DFT results

| Crystal | Space group | Method | Remark | Result |
|---|---|---|---|---|
| RbV5S8 | No. 8 | r2SCAN+U and HSE06 | signs depend on the cell's orientation | e21 component of the piezoelectric stress tensor -0.07 C m⁻²; e22 component of the piezoelectric stress tensor -0.07 C m⁻²; e23 component of the piezoelectric stress tensor 0.01 C m⁻²; e24 component of the piezoelectric stress tensor -0.06 C m⁻²; e25 component of the piezoelectric stress tensor 0.03 C m⁻²; e26 component of the piezoelectric stress tensor 0.10 C m⁻² |
| InSb(P2O7)2 | No. 33 | r2SCAN meta-GGA | signs depend on the cell's orientation | e15 component of the piezoelectric stress tensor -0.01 C m⁻²; e24 component of the piezoelectric stress tensor 0.01 C m⁻²; e31 component of the piezoelectric stress tensor 0.01 C m⁻²; e32 component of the piezoelectric stress tensor 0.06 C m⁻²; e33 component of the piezoelectric stress tensor 0.08 C m⁻² |
| half-Heusler YNiSb | - | r2SCAN meta-GGA | signs depend on the cell's orientation | e14 component of the piezoelectric stress tensor 0.39 C m⁻² |
| Ba2TeO5 | C2 | r2SCAN meta-GGA | signs depend on the cell's orientation | e14 component of the piezoelectric stress tensor 0.03 C m⁻²; e16 component of the piezoelectric stress tensor 0.27 C m⁻²; e21 component of the piezoelectric stress tensor 0.54 C m⁻²; e22 component of the piezoelectric stress tensor -0.06 C m⁻²; e23 component of the piezoelectric stress tensor 0.46 C m⁻²; e25 component of the piezoelectric stress tensor 0.09 C m⁻² |
| Bi3(Se2O5)(SeO3)3F | No. 4 | r2SCAN meta-GGA | signs depend on the cell's orientation | e14 component of the piezoelectric stress tensor -0.03 C m⁻²; e16 component of the piezoelectric stress tensor 0.08 C m⁻²; e21 component of the piezoelectric stress tensor 0.08 C m⁻²; e22 component of the piezoelectric stress tensor 0.06 C m⁻²; e23 component of the piezoelectric stress tensor -0.10 C m⁻²; e25 component of the piezoelectric stress tensor 0.14 C m⁻² |
| LaZnAl11O19 | P63mc | r2SCAN meta-GGA | signs depend on the cell's orientation | e15 component of the piezoelectric stress tensor 0.05 C m⁻²; e31 component of the piezoelectric stress tensor 0.02 C m⁻²; e33 component of the piezoelectric stress tensor -0.53 C m⁻² |
| K3Nb3O6(BO3)2 | P31m | r2SCAN meta-GGA | signs depend on the cell's orientation | e11 component of the piezoelectric stress tensor -0.30 C m⁻²; e15 component of the piezoelectric stress tensor -0.20 C m⁻²; e31 component of the piezoelectric stress tensor 0.25 C m⁻²; e33 component of the piezoelectric stress tensor -4.37 C m⁻² |
| Ba3Pb2(BO3)3Cl | No. 20 | r2SCAN meta-GGA | signs depend on the cell's orientation | e14 component of the piezoelectric stress tensor 0.16 C m⁻²; e25 component of the piezoelectric stress tensor 0.13 C m⁻²; e36 component of the piezoelectric stress tensor -0.12 C m⁻² |